[r²SCAN] O vacancy near the monoclinic-ZrO₂(001)/amorphous-SiO₂ interface, m-ZrO₂, 5.9 Å from interface 2, 3×Zr coordination (remark: one site in one model; the same calculation in HSE06 missed its lab check): E(+2/+1) − Ev, m-ZrO₂ = 3.01 eV, E(+1/0) − Ev, m-ZrO₂ = 3.45 eV